Computed values

| Crystal | System | Theory | Remark | Harmonic frequency [cm-1] |
|---|---|---|---|---|
| (101)-oriented alpha-cristobalite SiO2 with 4.9 Q3 Si-OH surface sites per nm² | gain peak (mostly the O-H stretch of weakly hydrogen-bonded OH bonded to Si; the lower in wavenumber of 2 such) in the infrared difference spectrum (after less before, reacting groups only, field normal to the surface, 20 cm-1 line width) of the step O-SiMe3* + BCl3 → O-BCl2* + SiMe3Cl (earlier: SiMe3(NMe2) binds at O-H and loses NMe2 as HNMe2), simulation cell of 1.6 nm² | r²SCAN+rVV10 | such values missed their lab check in r2SCAN+rVV10; the product may have lower forms | 3738 |
| β-Si3N4(0001) covered with NH2 (6.0 nm⁻²) and NH (6.0 nm⁻²) | band of the twist of NH2 bonded to Hf and Si (mixed with the rock of NH2 bonded to Hf and Si; Si-N stretch of NH2 bonded to Si; the 2nd highest in wavenumber of 3 such; one mode per cell) at the reacting site after the step N-H* + HfBr4 → N-HfBr3* + HBr, simulation cell of 1.5 nm² | rev-vdW-DF2 | such values missed their lab check in r2SCAN+rVV10; the product may have lower forms | 847 |